Crystal; Space group; Theory; Poisson's ratio (Hill average); Longitudinal speed of sound in a polycrystal [km/s]; Transverse speed of sound in a polycrystal [km/s]; Elastic Debye temperature [K]
rock-salt BaTe; Fm-3m, #225; PBEsol; 0.266; 3.268; 1.846; 175.8
Sr2PtPd; Fm-3m; PBEsol; 0.314; 3.321; 1.730; 199.9